DFT results

hybrid DFT (HSE06) gives Ti on the Si site paired with the H interstitial in 4H-silicon carbide (4H polytype, charge 0, spin 1/2, on the quasi-cubic site of Si, about Cs symmetry, nucleus: Ti with 1 H at 1.78 Å and 5 C at 1.98 to 2.55 Å, part of the defect and with the most spin) (remark: this charge is never the stable one) a spin density integrated over the atom's Voronoi cell of 0.759 electrons, a s contribution to the site's PAW-sphere spin magnetisation of 0.006 electrons, a site-projected net spin of p character (PAW sphere) of 0.004 electrons and a d contribution to the site's PAW-sphere spin magnetisation of 0.724 electrons.
PBEsol (partly with r2SCAN force constants) + T-matrix and Boltzmann transport predicts that K on Ga's site in beta-Ga2O3 (space group C2/m) (octahedral Ga site, charge -2, no free-carrier scattering, 1e20 defects/cm³, averaged over directions) (remark: the same calculation in r2SCAN missed its lab check on dopants that give free carriers; the defect's scattering is probably a little low; probably a little high, from the phonon mesh) has a suppression of the phonon thermal conductivity at 300 K of 23 % and a 300 K thermal resistivity rise due to defects of 17 m K/kW.
RPBE//rev-vdW-DF2 predicts that SiBr3Cl(ads) on the mixed Sc–Si termination of ScSi(010) (unit cell edges c < a < b) (remark: the same calculation in rev-vdW-DF2 missed its lab check) has an adsorption energy E_ads (negative = bound) of -2.00 eV and a formation energy ΔE_f with respect to gaseous HCl, SiH4, HBr and H2 of -4.65 eV.
r2SCAN+rVV10 gives a surface Co atom (bonded to 9 Co, and to N of the adsorbate; 0.1 Å above the adsorbate-free surface's top heavy atom) beside the adsorbed product of the step NH3 → NH2* + H* (NH3 dissociates at a bond to H) on pristine Co(0001) (coverage 1.19 per nm²) (remark: the product may have lower forms) a shortest Co-Co bond distance of 2.44 Å, a d_max(Co–Co) of 2.53 Å and a Co(surface)-N(adsorbate) bond distance of 1.94 Å.
LAK on r2SCAN geometries gives an In atom (bonded to 5 O; to 6 O without the defect; 2.90 Å from the defect) at interstitial H (charge -1; as a hydroxyl; nearest metals Ga at 2.5 Å, In at 2.6 Å, Ga at 2.8 Å, In at 2.9 Å and Ga at 2.9 Å) in amorphous In-Ga oxide (In:Ga = 1:2) (remark: such values missed their lab check, which had only other elements; a learned potential made the glass; metals trap two of the electrons, and in HSE06 such forms are almost never as stable as charge +1; includes a lasting rearrangement of the glass) a quadrupole coupling constant C_Q of ¹¹⁵In of 160 MHz.
HSE06 ΔSCF on r2SCAN+rVV10 geometries predicts that an N atom (bonded to 2 C and Ta; one of 5 alike) of intact adsorbed Ta(NMe2)5 on hydroxylated monoclinic ZrO2(-111) surface (4.5 bridging OH/nm²) (coverage 0.75 per nm²) (remark: not checked against measurements; at best metastable, as a reacted form is lower; a bond of the surface opens) has a N 1s binding energy shift with respect to N bonded to 2 C and Ta in gaseous pentakis(dimethylamido)tantalum, average of 5 such atoms of -1.27 eV.
RPBE on r2SCAN geometries gives interstitially incorporated P in amorphous Ru50Zr50 (relaxed from the largest voids, mean over sites) (remark: the same calculation in r2SCAN missed its lab check; a learned potential made the glass; single hops understate the barrier to diffusion) an activation energy of the lowest-barrier elementary jump of 0.67 eV.
RPBE//r2SCAN+rVV10 gives the reaction Cd(acac)* + F* + Hacac(g) → Cd(acac)2* + HF(g) at a top Cd atom (originally bonded to 7 F) on CdF2 (111) surface (1.50 nm² cell) (remark: not checked against measurements) a ΔE_uptake of the ligand of 1.02 eV.
HISS predicts that a substitutional Au atom paired with the Mn interstitial in silicon (net spin 4 μB at charge 0 and 5 μB at charge -1) has a mass-weighted structural difference ΔQ = (Σ m_i ΔR_i²)^½ between charge states 0 and -1 of 1.48 amu^½ Å and a largest atomic displacement between the 0 and -1 charge states of 0.08 Å.
DD-PBE0 on HSE06 geometries gives Ga on the Hf site paired with W on the Hf site in HZO (space group No. 7) (polar orthorhombic phase, Hf and Zr in alternate (001) planes, charge 0, spin 1/2, about C1 symmetry, nucleus: O with 1 W at 2.04 Å, 2 Zr at 2.15 to 2.33 Å and 1 Hf at 2.31 Å, 2.04 Å from the atom with the most spin) an isotropic hyperfine interaction with the oxygen-17 nucleus of 0.39 MHz, a ¹⁷O anisotropic HFCC A_aniso (A∥ = A_iso + 2A_aniso) of -5.07 MHz, a C_Q(¹⁷O) of -2.15 MHz and a spin density integrated over the atom's Voronoi cell of 0.041 electrons.
RPBE ΔSCF on r2SCAN+rVV10 geometries predicts that an N atom (in N2; bonded to N) of reacted N2O (split into N2 (on Pt) and O (on Pt)) on bare Pt(111) (coverage 0.94 per nm²) (remark: not checked against measurements; other products may be lower) has a core-level N 1s binding-energy shift (relative to N bonded to N and O in gaseous N2O, after adding the adsorbate-free surface's work function) of -7.42 eV.
hybrid DFT (HSE06) gives an O vacancy with added NH near the interface of amorphous Al2O3 on amorphous SiO2 (0.6 Å into the amorphous Al2O3 from interface 1) (remark: one site in one model; a lower structure may be missing; not checked against measurements) a dissociation energy into the defect plus a free NH radical (positive if bound), charge +2 conserved of 2.06 eV and a NH binding energy referenced to the free radical (E_F at the valence band edge E_V of amorphous Al2O3, positive if favorable) of 2.06 eV.